LAK predicts that intermetallic Lu5Ir3 (P63/mcm) (r2SCAN-relaxed structure) has a ρλ along the a axis at constant λ of 29.5 ×10⁻¹⁶ Ω m², a (ρ₀λ)_c, constant mean free path of 28.6 ×10⁻¹⁶ Ω m² and a ρλ (constant λ, from direction-averaged σ) of 29.2 ×10⁻¹⁶ Ω m².
HSE06 hybrid DFT gives intermetallic Y2Ni2In (Cmmm) (at the r2SCAN equilibrium geometry, lattice constants ordered c < a < b) a ρλ along the a axis at constant λ of 10.2 ×10⁻¹⁶ Ω m², a ρ₀λ product along b (constant mean free path approximation) of 30.8 ×10⁻¹⁶ Ω m², a (ρ₀λ)_c, constant mean free path of 12.4 ×10⁻¹⁶ Ω m² and a ρλ (constant λ, from direction-averaged σ) of 14.2 ×10⁻¹⁶ Ω m².
HSE06 hybrid DFT predicts that intermetallic Y2CoGa8 (P4/mmm) (r2SCAN-relaxed structure) has a ρλ along the a axis at constant λ of 11.4 ×10⁻¹⁶ Ω m², a (ρ₀λ)_c, constant mean free path of 30.0 ×10⁻¹⁶ Ω m² and a ρλ (constant λ, from direction-averaged σ) of 14.3 ×10⁻¹⁶ Ω m².
DFT (PBEsol) predicts that intermetallic Ni5Al3 (Cmmm) (a < b setting) (remark: not checked against measurements) has a ρλ along the a axis at constant λ of 11.0 ×10⁻¹⁶ Ω m², a ρ₀λ product along b (constant mean free path approximation) of 17.3 ×10⁻¹⁶ Ω m², a (ρ₀λ)_c, constant mean free path of 10.8 ×10⁻¹⁶ Ω m² and a ρλ averaged over directions at constant λ of 12.4 ×10⁻¹⁶ Ω m².
r2SCAN with spin–orbit coupling predicts that Ni2Ga3 (P-3m1) (r2SCAN structure) has a ρλ along the a axis at constant λ of 11.6 ×10⁻¹⁶ Ω m², a (ρ₀λ)_c, constant mean free path of 18.6 ×10⁻¹⁶ Ω m² and a ρλ (constant λ, from direction-averaged σ) of 13.3 ×10⁻¹⁶ Ω m².
HSE06 hybrid DFT gives Ni2CuSb (nickel copper antimonide) (Fm-3m) (r2SCAN-relaxed structure) (remark: the lattice has imaginary phonons at 295 K in one or more functionals) a resistivity–mean free path product, constant-λ approximation of 7.64 ×10⁻¹⁶ Ω m².
LAK predicts that Lu3Ni2Ge3 (lutetium nickel germanide) (Cmcm) (r2SCAN-relaxed structure, a < b < c) has a ρλ along the a axis at constant λ of 21.6 ×10⁻¹⁶ Ω m², a ρ₀λ product along b (constant mean free path approximation) of 30.8 ×10⁻¹⁶ Ω m², a (ρ₀λ)_c, constant mean free path of 42.8 ×10⁻¹⁶ Ω m² and a ρλ (constant λ, from direction-averaged σ) of 29.4 ×10⁻¹⁶ Ω m².
r2SCAN with spin–orbit coupling predicts that full-Heusler LiRhGa2 (r2SCAN-relaxed structure) has a resistivity–mean free path product, constant-λ approximation of 8.26 ×10⁻¹⁶ Ω m².
LAK predicts that CaCdGe (calcium cadmium germanide) (P-62m) (r2SCAN-relaxed structure) (remark: its Fermi surface is small, so slight doping could change this greatly) has a ρλ along the a axis at constant λ of 739 ×10⁻¹⁶ Ω m², a (ρ₀λ)_c, constant mean free path of 518 ×10⁻¹⁶ Ω m² and a ρλ (constant λ, from direction-averaged σ) of 647 ×10⁻¹⁶ Ω m².
LAK gives LiTl (Pm-3m) (r2SCAN structure) a resistivity–mean free path product, constant-λ approximation of 8.60 ×10⁻¹⁶ Ω m².
DFT (PBEsol) gives geversite (PtSb2) (r2SCAN-relaxed structure) (remark: it has a gap, or nearly one, in some functional, so may be no metal) a resistivity–mean free path product, constant-λ approximation of 141 ×10⁻¹⁶ Ω m².
HSE06 hybrid DFT gives LiPd2Tl (I4/mmm) (r2SCAN structure) a ρλ along the a axis at constant λ of 17.5 ×10⁻¹⁶ Ω m², a (ρ₀λ)_c, constant mean free path of 7.76 ×10⁻¹⁶ Ω m² and a ρλ (constant λ, from direction-averaged σ) of 12.3 ×10⁻¹⁶ Ω m².
r2SCAN meta-GGA gives SrRu2As2 (strontium ruthenium arsenide) (I4/mmm) (r2SCAN-relaxed structure) a ρλ along the a axis at constant λ of 22.7 ×10⁻¹⁶ Ω m², a (ρ₀λ)_c, constant mean free path of 23.6 ×10⁻¹⁶ Ω m² and a ρλ (constant λ, from direction-averaged σ) of 23.0 ×10⁻¹⁶ Ω m².
HSE06 hybrid DFT gives B19 MoRh (Pmma) (remark: not checked against measurements; the lattice has imaginary phonons at 295 K in one or more functionals) a ρλ along the a axis at constant λ of 6.89 ×10⁻¹⁶ Ω m², a ρ₀λ product along b (constant mean free path approximation) of 5.22 ×10⁻¹⁶ Ω m², a (ρ₀λ)_c, constant mean free path of 7.50 ×10⁻¹⁶ Ω m² and a ρλ averaged over directions at constant λ of 6.38 ×10⁻¹⁶ Ω m².
DFT (PBEsol) gives Rh6Sn4B (rhodium tin boride) (P63/mmc) (r2SCAN-relaxed structure) a ρλ along the a axis at constant λ of 49.3 ×10⁻¹⁶ Ω m², a (ρ₀λ)_c, constant mean free path of 22.0 ×10⁻¹⁶ Ω m² and a ρλ (constant λ, from direction-averaged σ) of 34.9 ×10⁻¹⁶ Ω m².
r2SCAN with spin–orbit coupling gives Pd3As (palladium arsenide) (I-4) (r2SCAN-relaxed structure) a ρλ along the a axis at constant λ of 34.2 ×10⁻¹⁶ Ω m², a (ρ₀λ)_c, constant mean free path of 16.2 ×10⁻¹⁶ Ω m² and a ρλ (constant λ, from direction-averaged σ) of 25.0 ×10⁻¹⁶ Ω m².